Formula	Space group	Method	Formation energy per atom [eV/atom]
BaRhPdBi2	P21/m, #11	GGA-PBEsol	-0.6